Formula	Space group	Case	Functional	Remark	Result
TiMoN2	Pmm2	under biaxial strain of +1% in the (100) plane	DFT-PBEsol	doubtful	density of electronic states g(E) within roughly 0.2 eV on either side of the Fermi level 0.090 states/eV per atom
Mo4S5Te3	Pm	+2% [010] uniaxial strain	PET-MAD-S 1.6+D3(BJ) (machine-learned potential)	-	strain energy E_s 4.047 meV per atom; uniaxial stress (tension positive) 3.098 GPa
Ga2AlPAs2	I-4m2	-	PET-MAD-S 1.6 (machine-learned potential)	without LO-TO splitting	highest phonon wavenumber at q = 0 (without LO–TO splitting) 387 cm-1
NaLiB2Br8	Amm2	-	DFT-PBEsol	doubtful	hole conductivity effective mass (directional harmonic mean) 4.149 m₀